Calculated properties

[r2SCAN+rVV10] hexagonal WC(10-10)/tetragonal WSi2(001) junction: interface separation energy = 3.63 J m-2, minimum distance across the interface d_min = 1.83 Å, junction contact potential = 0.84 eV